DFT results

We ran rev-vdW-DF2 on Ta((CH3)3CN)(N(CH3)2) adsorbed on Al-terminated Al3Ta(110) and found that its shortest Ta_ads–Ta_surf distance is 2.67 Å, its shortest adsorbate-to-substrate Ta–Al bond distance is 2.80 Å, its shortest adsorbate-to-substrate N–Al bond distance is 1.94 Å, its C–C bond distance in the adsorbate is 1.54 Å, its longest tantalum-nitrogen bond length in the adsorbate is 2.17 Å and its longest carbon-nitrogen bond length in the adsorbate is 1.48 Å.